compound  case  method  result
MoSSe  2D sheet  PBEsol  average two-dimensional elastic modulus E_2D 123.9 N/m
GeI₂  2D sheet  r2SCAN+D3(BJ)  average two-dimensional elastic modulus E_2D 27.21 N/m
BN  2D sheet  MACE-MPA-0+D3(BJ) (machine-learned potential)  average two-dimensional elastic modulus E_2D 174.6 N/m
P  2D sheet  PBE+D4  average two-dimensional elastic modulus E_2D 57.72 N/m
GeSe  2D sheet  PBEsol  average two-dimensional elastic modulus E_2D 47.12 N/m
SrSnF₂I₂  2D sheet  PBEsol  average two-dimensional elastic modulus E_2D 50.52 N/m
TaS₂  2D sheet  revPBE  average two-dimensional elastic modulus E_2D 90.20 N/m
MoSe₂  2D sheet  WC  average two-dimensional elastic modulus E_2D 113.7 N/m
PtSe₂  2D sheet  GFN1-xTB (tight binding)  average two-dimensional elastic modulus E_2D 46.17 N/m
HfSe₂  2D sheet  PET-OMat-S (machine-learned potential)  average two-dimensional elastic modulus E_2D 64.13 N/m
CaZnCl₄  2D sheet  PET-OMat-S (machine-learned potential)  average two-dimensional elastic modulus E_2D 25.37 N/m
VS2  sheet  PBE  average two-dimensional elastic modulus E_2D 91.81 N/m; maximum atom-resolved spin moment 0.882 Bohr magnetons